Q: What does r²SCAN give for Ca5Mg3 (I4/mcm, no. 140)?
A: The unscreened Drude plasma energy is 3.76 eV, the lowest principal unscreened plasma frequency is 3.68 eV, the lowest plasmon excitation energy is 9.27 eV, the Q_LSP (−ε′/ε″) at 633 nm is 3.1, the percentage of solar radiation absorbed by an opaque slab is 18 % and the visible light transmittance of a 10 nm film is 63 %.